r2SCAN+rVV10 predicts that a Cl atom (bonded to C of the surface; accepting an H bond from O) of reacted ClF3 (split into CH3Cl (with CH3 from the slab, with no bond to the surface), CH3F (with CH3 from the slab, with no bond to the surface) and 2 × F (on Si)) on α-cristobalite SiO2(101) surface with 2.4 OSi(CH3)3 and 2.4 OH groups per nm² (coverage = 0.61/nm2) (remark: one of several forms of this termination; other products may be lower) has an adsorbate–surface Cl–C bond length of 1.79 Å, a r(H···A) as hydrogen-bond acceptor from O–H of 2.46 Å and a height relative to the topmost heavy atom of the surface before adsorption of -1.2 Å.